Task: estimate the DD-r2SCAN result for Co on the B site (CoB) in cubic BN (lowest-energy configuration for each charge state) (remark: the spin is unsure; not checked against measurements).
Answer: (+/0) level relative to the valence band maximum 1.28 eV, ∂(ε(+1/0) − E_VBM)/∂P 6 meV/GPa and pressure coefficient of EC − ε(+1/0) -2 meV/GPa

Q: What does G0W0 from r2SCAN + r2SCAN relaxation energies give for the Au interstitial (Au_i) in beta-Si3N4 (P6_3/m) (remark: a lower state may be missing; spin-orbit coupling matters here, and is left out; less sure for a partly filled d or f shell; a charge may not be stable; the host's gap may be too narrow; not converged with the cell's size; not checked against measurements)?
A: The (+/0) level relative to the valence band maximum is 3.49 eV and the (0/-) level relative to the valence band maximum is 3.66 eV.

Q: What does r2SCAN with HSE06 band edges give for the C interstitial (C_i) in rutile SnO2 (P4_2/mnm) (remark: a lower state may be missing; a charge may not be stable; an unsure finite-size correction; the host's gap may be too narrow)?
A: The (4+/2+) level relative to the valence band maximum is 2.27 eV and the (4+/2+) level's depth below the conduction band minimum is 0.58 eV.

Q: What does r2SCAN with HSE06 band edges give for the C interstitial (C_i) in paratellurite (TeO2) (remark: a lower state may be missing; the host's gap may be too narrow; the carriers probably lie mostly on the host's atoms)?
A: The (4+/2+) level relative to the valence band maximum is 1.99 eV, the (4+/2+) level's depth below the conduction band minimum is 2.17 eV, the (2+/0) level relative to the valence band maximum is 2.65 eV and the (2+/0) level's depth below the conduction band minimum is 1.52 eV.

Task: estimate the rev-vdW-DF2 result for a freestanding WSi2N4 monolayer with one inner N atom replaced by O (remark: one charge is never the lowest in HSE06 (negative U); such values missed their lab check).
Answer: (+/0) level relative to the valence band maximum 1.41 eV, (+/0) level's depth below the conduction band minimum 0.67 eV, CTL (+1/0) w.r.t. vacuum -3.94 eV, (0/-) level relative to the valence band maximum 1.26 eV, (0/-) level's depth below the conduction band minimum 0.82 eV and CTL (0/-1) w.r.t. vacuum -4.09 eV

Q: What does r²SCAN give for a vacancy of Ga next to interstitial H in wurtzite GaN (P63mc) (in its lowest form at each charge) (remark: not checked against measurements)?
A: The (-/2-) level relative to the valence band maximum is 1.31 eV, the ∂(ε(-1/-2) − E_VBM)/∂P is 2 meV/GPa and the pressure coefficient of EC − ε(-1/-2) is 34 meV/GPa.

Task: estimate the r2SCAN with HSE06 band edges result for S on the O site (SO) in monoclinic ZrO2 (P2_1/c) (4e Wyckoff site with mixed coordination by zirconium (3) and oxygen (1), ⟨d⟩ = 2.21 Å over all neighbours) (remark: the host's gap may be too narrow; the carriers probably lie mostly on the host's atoms).
Answer: (2+/0) level relative to the valence band maximum 2.04 eV and (2+/0) level's depth below the conduction band minimum 3.17 eV

Task: estimate the r2SCAN with HSE06 band edges result for the B interstitial (B_i) in wurtzite AlN (remark: a lower state may be missing; the host's gap may be too narrow).
Answer: (2+/+) level relative to the valence band maximum 2.63 eV, (2+/+) level's depth below the conduction band minimum 2.97 eV, (+/0) level relative to the valence band maximum 4.01 eV, (+/0) level's depth below the conduction band minimum 1.59 eV, (0/-) level relative to the valence band maximum 4.49 eV and (0/-) level's depth below the conduction band minimum 1.11 eV

Q: What does rev-vdW-DF2 give for a vacancy of Mo beside an adatom of H in free-standing monolayer 2H-MoTe2 (remark: such values missed their lab check)?
A: The (2+/+) level relative to the valence band maximum is -0.47 eV, the (2+/+) level's depth below the conduction band minimum is 1.58 eV and the CTL (+2/+1) w.r.t. vacuum is -5.55 eV.

Q: What does dielectric-dependent range-separated hybrid r2SCAN give for Ga substitutional at the Sn site of freestanding single-layer 1T-SnS2 (remark: the defect holds the carrier little better than the perfect sheet does; the same atoms are lower as another defect; such values missed their lab check)?
A: The (2+/+) level relative to the valence band maximum is -0.05 eV, the (2+/+) level's depth below the conduction band minimum is 3.64 eV and the CTL (+2/+1) w.r.t. vacuum is -8.08 eV.

Q: What does HSE06 give for the O-site N dopant in amorphous InGaZnO (In/Ga/Zn = 1/2/1) (fourfold oxygen site, bonds of 1.95 and 1.98 Å to Ga, 2.03 Å to Zn and 2.16 Å to In before defect formation) (remark: a learned potential made the glass; not checked against measurements, and a related check on crystals missed; one site in one model)?
A: The (+/-) level relative to the valence band maximum is 1.83 eV.

Task: estimate the r2SCAN+rVV10+SOC result for substitutional Cd on the W site in freestanding 2H-WSe2 monolayer (remark: such values missed their lab check).
Answer: (+/0) level relative to the valence band maximum -0.14 eV, (+/0) level's depth below the conduction band minimum 1.55 eV, CTL (+1/0) w.r.t. vacuum -5.23 eV, (0/-) level relative to the valence band maximum 0.68 eV, (0/-) level's depth below the conduction band minimum 0.73 eV and CTL (0/-1) w.r.t. vacuum -4.41 eV